Computed values

compound; method; remark; result
amorphous Si70B24Al6 oxynitride with 17% N; r2SCAN with HSE06's shift; a learned potential made the glass; "theoretical optical band gap (Tauc) 6.15 eV; refractive index at 633 nm 1.552"
amorphous 72SiO2·28MgO; r2SCAN with HSE06's shift; a learned potential made the glass; "theoretical optical band gap (Tauc) 6.45 eV; refractive index at 633 nm 1.528"
amorphous Si36H35N29 at 2.274 g/cm³; r2SCAN+rVV10; a learned potential made the glass; "elastic modulus 102 GPa; bond length (mean) 1.801 Å; formation energy per atom (E_form) -0.532 eV atom⁻¹; pressure P 2.8 GPa"
amorphous Si80Ba20 oxide; r2SCAN+rVV10; a learned potential made the glass; "density (d) 3.007 g cm⁻³; elastic modulus 55.8 GPa; average cation CN 4.56; bond length (mean) 1.978 Å; formation energy per atom (E_form) -3.05 eV atom⁻¹"